Simulation summary

GaN(101̄0) terminated by one OH per top Ga and one H per top N, after OH→Cl substitution of 1.0 per nm², cell area 0.99 nm²; r²SCAN+rVV10 (remark: from a provisional projection); initial-state average ICOHP of the back bonds to N left unbroken, for surface Ga that gains 1 added Cl neighbors -5.52 eV; final-state average ICOHP of the unbroken back bonds to N of surface Ga atoms having 1 added Cl neighbors -5.61 eV